| Crystal | Space group | System | Theory | Result |
|---|---|---|---|---|
| Cs$_{3}$SbS$_{2}$F$_{4}$ | P1, no. 1 | - | r²SCAN | volume 28 Å^3/atom |
| Mg$_{2}$ReTcO$_{6}$ | R3, no. 146 | - | r²SCAN | volume 11 Å^3/atom |
| NaVF$_{6}$ | R$\bar{3}$, no. 148 | no spin | r2SCAN+U | volume 14 Å^3/atom |
| Pt$_{2}$HgPo$_{3}$ | P$\bar{3}$m1, no. 164 | - | r2SCAN+rVV10 | density 12.70 g/cc; formation energy with respect to competing phases 8 meV atom⁻¹; cohesive energy of the solid 3.63 eV/atom; density of states at the Fermi level 0.22 per eV per atom |